Simulation summary

alpha-tungsten diphosphide, Ag_W, with 6.25% silver | DFT-r2SCAN | a: 8.521 Å | lattice parameter b: 3.212 Å | unit cell dimension c: 7.484 Å | ⟨d⟩ from the doped site to its 11 NNs: 2.799 Å | volumetric strain based on volume per atom: 1.207 %
gallium monosulfide (GaS) in R3̄m, Mo_S, 1 in every 14 substituted | r2SCAN+rVV10 | a: 3.607 Å | unit cell dimension c: 22.09 Å | ⟨d⟩ from the doped site to its 3 NNs: 2.638 Å | volumetric strain based on volume per atom: -3.984 %
cobalt monoselenide (CoSe) in P3̄m1, P_Se, 1 in every 18 substituted | r2SCAN+rVV10 | a: 3.672 Å | unit cell dimension c: 6.138 Å | ⟨d⟩ from the doped site to its 4 NNs: 2.131 Å | volumetric strain based on volume per atom: -0.606 %
double perovskite TiLa₂MgO₆, Ce_La, 1 in every 8 substituted | DFT-PBEsol | a: 5.516 Å | lattice parameter b: 5.580 Å | unit cell dimension c: 9.555 Å | ⟨d⟩ from the doped site to its 8 NNs: 2.528 Å | volumetric strain based on volume per atom: -0.196 %
Sc3RhNi2Ge3 in Amm2 | DFT-r2SCAN | a: 3.900 Å | lattice parameter b: 11.09 Å | unit cell dimension c: 6.548 Å | mass per unit volume: 6.721 g/cm^3 | average distance from each atom to its closest neighbor: 2.563 Å | mean Ge–neighbor distance (9 nearest neighbors): 2.640 Å
Ca4PAsBr2 in P2/m, Cl substituting for Br (site 2 of 2), 1 in 8 | DFT-r2SCAN | a: 7.394 Å | lattice parameter b: 4.268 Å | unit cell dimension c: 7.422 Å | ⟨d⟩ from the doped site to its 6 NNs: 3.162 Å | volumetric strain based on volume per atom: -0.726 %
KLiCd3O4 in Cm, P substituting for O (site 1 of 4), 1 in 12 | DFT-HSE06 | a: 12.07 Å | lattice parameter b: 3.710 Å | unit cell dimension c: 8.914 Å | ⟨d⟩ from the doped site to its 4 NNs: 2.541 Å | volumetric strain based on volume per atom: 5.232 %
PtV2S6, Ti substituting for V in a sheet, 1 in 6 | DFT-r2SCAN | a: 3.107 Å | lattice parameter b: 17.88 Å | thickness between the outermost atoms: 3.562 Å | ⟨d⟩ from the doped site to its 7 NNs: 2.458 Å | change in the in-plane area per atom: 0.956 %
barium calcium selenide (BaCa₃Se₄) in P4/mmm | DFT-HSE06 | a: 4.371 Å | unit cell dimension c: 12.23 Å | mass per unit volume: 4.076 g/cm^3 | average distance from each atom to its closest neighbor: 2.967 Å | shortest interatomic distance: 2.906 Å
SbAt₃ in R3̄, Ge_Sb, with 25% germanium | r2SCAN+D3(BJ) | a: 7.487 Å | unit cell dimension c: 21.13 Å | ⟨d⟩ from the doped site to its 6 NNs: 3.015 Å | volumetric strain based on volume per atom: -3.481 %
Au₃Sn₂ intermetallic in Fdd2 | DFT-r2SCAN | a: 8.680 Å | lattice parameter b: 14.05 Å | unit cell dimension c: 6.940 Å | mass per unit volume: 13.00 g/cm^3 | average distance from each atom to its closest neighbor: 2.826 Å | shortest interatomic distance: 2.824 Å
strontium manganese tin oxide (Sr₃MnSnO₇) in I4mm | DFT-r2SCAN (remark: not the ground state) | a: 3.945 Å | unit cell dimension c: 20.35 Å | mass per unit volume: 5.751 g/cm^3 | average distance from each atom to its closest neighbor: 2.098 Å | mean Mn–neighbor distance (6 nearest neighbors): 1.942 Å
hafnium zirconium titanium nitride (Hf₅ZrTi₂N₄) in P1, B_N (next to 3 Hf, 2 Ti and 1 Zr), 1 in every 12 substituted | DFT-r2SCAN | a: 5.272 Å | lattice parameter b: 6.163 Å | unit cell dimension c: 6.164 Å | ⟨d⟩ from the doped site to its 6 NNs: 2.283 Å | volumetric strain based on volume per atom: 1.195 %
scheelite strontium tungsten oxide, Cu_W, 1 in every 8 substituted | DFT-HSE06 | a: 5.460 Å | unit cell dimension c: 12.07 Å | ⟨d⟩ from the doped site to its 4 NNs: 1.873 Å | volumetric strain based on volume per atom: 1.122 %
epsilon-Al₈Fe₅, Ge_Al (11-fold site), 1 in every 16 substituted | DFT-r2SCAN | a: 8.789 Å | ⟨d⟩ from the doped site to its 11 NNs: 2.650 Å | volumetric strain based on volume per atom: 0.428 %
PdAu₂Sn₃ intermetallic in R3̄c, Ag_Pd, 1 in every 4 substituted | DFT-r2SCAN | a: 7.399 Å | unit cell dimension c: 16.83 Å | ⟨d⟩ from the doped site to its 8 NNs: 2.878 Å | volumetric strain based on volume per atom: 1.397 %